DFT results

DFT (PBEsol) predicts that a phosphorus dopant on a tellurium site (P_Te) (site 3 of 6) in a sheet of BiSb₃Te₆ (1 out of 18) has a lattice parameter a of 4.219 Å, a unit-cell parameter b of 23.68 Å, an out-of-plane distance between the outermost atoms of 3.938 Å, a mean distance between the dopant and the closest atom of 2.514 Å and a relative change in area per atom of -1.378 %.